DFT results

We ran GGA-PBEsol on a neutral B vacancy in AlB3P4 in P-43m (32-atom cell) and found that its mean outward shift of the defect site's first shell of neighbours is -0.016 Å and its largest shift of a host atom is 0.283 Å.

We ran r²SCAN+rVV10 on AlGa3Te2SeS in P3m1 (remark: doubtful) and found that its mean electron mass is 0.18 electron masses.

We ran r²SCAN+D3(BJ) on phosphorus substituting for sulfur in trigonal TaMoSSe3 in P3m1, no. 156 (sublattice concentration 1/4) and found that its density of states within about 0.4 eV of the Fermi level is 0.344 states/eV per atom.

We ran PW91 on orthorhombic CuBiTeSe in Pmc21, no. 26 (remark: doubtful) and found that its density of states within about 0.2 eV of the Fermi level is 0.088 states/eV per atom.

We ran GGA-PBE on a (11-20)-oriented trigonal ordered Ga0.5Al0.5N surface in P3m1, no. 156 (4.8 Å thick) and found that its computed band gap is 1.52 eV.

We ran HSE06@PBE on a (010)-oriented monoclinic ordered GeS0.5Te0.5 surface in Cm, no. 8 (4.0 Å thick) and found that its computed smallest direct gap is 1.854 eV.

We ran r²SCAN+rVV10 on a neutral tin vacancy (next to 2 Si and 2 Sn) in orthorhombic Si3GeSn2 in Imm2, no. 44 (supercell size: 30 atoms) and found that its density of states within about 0.4 eV of the Fermi level is 0.126 states/eV per atom.

We ran HSE on a (11-20)-oriented hexagonal WO3 surface in P6/mmm, no. 191 (12.4 Å thick) and found that its electron affinity is 6.15 eV. Experiment gives WO3 (P21/c) an electron affinity of 6.4 eV.